First-principles data

Ta4V8H5 (P-6m2) | DFT (r2SCAN) | ΔE vs. competing phases 52 meV atom⁻¹ | cohesive energy (E_coh) 4.90 eV per atom | D(EF) 0.46 per eV per atom
NbCrFeLiO6 (R3) | r²SCAN+U | calculated band gap Eg 2.01 eV
HgMg2F6 (R3) | hybrid DFT (HSE06) | calculated minimum direct energy gap 4.71 eV | D_calc 5.14 g/cm³ | ΔE vs. competing phases 62 meV atom⁻¹
CaSO4·2H2O (C2/c) | r²SCAN+rVV10 | calculated minimum direct energy gap 6.57 eV
Al9Ni4Li3 (Pm-3m) | DFT-PBE | V/N 13.0 Å^3/atom
Co2Gd2GeC (Immm) | DFT (r2SCAN) | V/N 17.1 Å^3/atom
perovskite GaLuO3 | DFT (LDA) | static dielectric constant κ 18.7
CuCaBa (Cmcm) | DFT (r2SCAN) | D_calc 3.65 g/cm³ | cohesive energy (E_coh) 2.71 eV per atom
CrWCl6 (P-62m) | r²SCAN+U+rVV10 | highest magnetic moment on any atom 2.68 Bohr magnetons | saturation magnetisation μ_0M_s 0.00 T | energy of the lowest non-ferromagnetic order relative to the ferromagnetic state -176 meV per magnetic atom
RbTlGeO4 (I-4) | hybrid DFT (HSE06) | E_form -1.31 eV per atom
Pb7S2Br10 (Pm) | r²SCAN+rVV10 | V/N 29.4 Å^3/atom
CaLi2Po2 (P-3m1) | DFT-PBE | E_form -1.06 eV per atom